Q: What does RPBE give for a near-interface Si dangling bond with two Si and one O back-bonds at SiO2 on Si-strained Si0.75Ge0.25(001) (0.7 Å into the Si0.75Ge0.25 from interface 2, total charge 0, reaction: Si-H + H′2 → Si-H′ + HH′) (remark: one path at one site in one model; the products have a lower arrangement; the same calculation in HSE06 missed its lab check)?
A: The energy of the final state with respect to the neutral passivated site alone and a free H2 molecule is 1.11 eV.

Task: estimate the DFT-r2SCAN result for an N dangling bond (backed by three Ga) near the interface of Si3N4 on the polar faces of Al0.25Ga0.75N (0.9 Å into the Al0.25Ga0.75N from interface 2, the N face, (000-1), of Al0.25Ga0.75N against Si3N4, total charge 0, reaction: N-H + H′2 → N-H′ + HH′) (remark: one path at one site in one model; an end point may not be fully relaxed; the path dips below its end; not checked against measurements).
Answer: energy of the final state with respect to the neutral passivated site alone and a free H2 molecule 0.83 eV

Q: What does DFT-r2SCAN give for a Ga dangling bond back-bonded to three N atoms near the interface of Si3N4 on the polar faces of GaN (0.6 Å into the GaN from interface 1, the Ga face, (0001), of GaN against Si3N4, total charge 0, reaction: Ga-H + H′2 → Ga-H′ + HH′) (remark: one path at one site in one model; the H2 is bound to the site; the end is hardly a minimum; not checked against measurements)?
A: The energy of the final state with respect to the neutral passivated site alone and a free H2 molecule is 1.53 eV.